Within OFR2, tetragonal GaNi3 in I4/mmm is found to have a heat of formation of -0.28 eV/atom. trigonal TaLiO2 in P3m1 (P3m1 order with 25% unlike pairs) was studied in SCAN (remark: doubtful: it includes the strain energy of another functional's geometry), where its heat of formation equals -2.02 eV/atom. Zr3N2 in R-3c was studied in LDA (remark: doubtful: it includes the strain energy of another functional's geometry), where its heat of formation equals -1.77 eV/atom. SnAs2O7 in P63/m was studied in PBEsol, where its heat of formation equals -1.35 eV/atom. CuAg6Sb2 in P-62m was studied in PET-OMat-S (machine-learned potential), where its heat of formation equals 0.14 eV/atom. Within PBEsol, trigonal Cd4Pb2SSe5 in P3m1 is found to have a heat of formation of -0.47 eV/atom. Within vdW-DF3-opt1, rhombohedral Al2CuAgHg4 in R-3m (remark: doubtful: it includes the strain energy of another functional's geometry) is found to have a heat of formation of 0.16 eV/atom. Within r2SCAN, rhombohedral SnIn2FeO6 in R-3 (spins ferromagnetic) is found to have a heat of formation of -1.61 eV/atom. Within r2SCAN, FeRh3 in P63/mmc (remark: not the ground state) is found to have a heat of formation of -0.08 eV/atom. Within vdW-DF-C09, tetragonal Nb2YKO6 in I-42m is found to have a heat of formation of -2.96 eV/atom. Within rev-vdW-DF2, monoclinic NOFCl2 in P2_1/c is found to have a heat of formation of -0.14 eV/atom. Within r2SCAN, monoclinic Ti2Ta2S6TeSe in Cm is found to have a heat of formation of -1.24 eV/atom. Within vdW-DF, Ag5Si in Amm2 (remark: doubtful: it includes the strain energy of another functional's geometry) is found to have a heat of formation of 0.22 eV/atom. tetragonal Au2Mo3 in I4/mmm was studied in PET-MAD-S 1.6 (machine-learned potential), where its heat of formation equals 0.19 eV/atom. tetragonal MgCs2H4 in I4/mmm was studied in r2SCAN, where its heat of formation equals -0.33 eV/atom. orthorhombic AgNi in Pmma was studied in MACE-MPA-0 (machine-learned potential), where its heat of formation equals 0.28 eV/atom. Within PET-OMat-S (machine-learned potential), tetragonal Bi5Co5V4 in I-4 is found to have a heat of formation of 0.15 eV/atom. Within PBEsol, monoclinic BiLi3O4 in P2/c is found to have a heat of formation of -1.63 eV/atom. Within r2SCAN, AuGa in P21/m (remark: doubtful: it includes the strain energy of another functional's geometry) is found to have a heat of formation of -0.20 eV/atom. In3Al2As2Sb3 in R3m was studied in PBEsol, where its heat of formation equals -0.11 eV/atom. Within r2SCAN, hexagonal Co6BSiGe in P-6 (spins ferromagnetic) (remark: doubtful) is found to have a heat of formation of -0.14 eV/atom. tetragonal Cu6PNbS8 in P-4m2 was studied in r2SCAN, where its heat of formation equals -0.47 eV/atom. Within PET-OMAD-S (machine-learned potential), SrCu6As2 in P4/mmm is found to have a heat of formation of -0.27 eV/atom. Within MACE-MPA-0 (machine-learned potential), orthorhombic Co2Mg4YSr in Amm2 is found to have a heat of formation of 0.04 eV/atom. hexagonal ScCsS2 in P6_3/mmc was studied in PBEsol, where its heat of formation equals -1.78 eV/atom. Within PBEsol, monoclinic MoMn2 in C2/m is found to have a heat of formation of 0.13 eV/atom. rhombohedral RuKO3 in R-3 was studied in LDA (remark: doubtful: it includes the strain energy of another functional's geometry), where its heat of formation equals -1.62 eV/atom. rhombohedral CH6F6N3P in R-3m was studied in rVV10, where its heat of formation equals -1.36 eV/atom. Within PBEsol, orthorhombic Ag2LiPd4 in Immm is found to have a heat of formation of -0.12 eV/atom. Within PBEsol, ZrVTi2Si4 in Pmmm is found to have a heat of formation of -0.52 eV/atom. orthorhombic AuSrGe2 in Cmcm was studied in PET-MAD-S 1.6 (machine-learned potential), where its heat of formation equals -0.55 eV/atom. orthorhombic In3ScMg2 in Cmmm was studied in PBEsol, where its heat of formation equals -0.30 eV/atom.